{"compound": "bare Mo(110)", "system": "surface Mo atom (bonded to 10 Mo, and to F of the adsorbate; level with the adsorbate-free surface's top heavy atom; one of 2 alike) beside intact adsorbed hexafluorobutadiene, coverage 0.89 per nm²", "method": "r2SCAN on r2SCAN+rVV10 geometries", "remark": "at best metastable, as a reacted form is lower", "ground-state partial charge on Mo from Bader analysis [e]": 0.12, "atoms-in-molecules (AIM) charge on Mo with the core vacancy present and its charge counted [e]": -0.30, "range of initial-state Mo 3d5/2 core-level shifts among like atoms (max − min) [eV]": 0.13}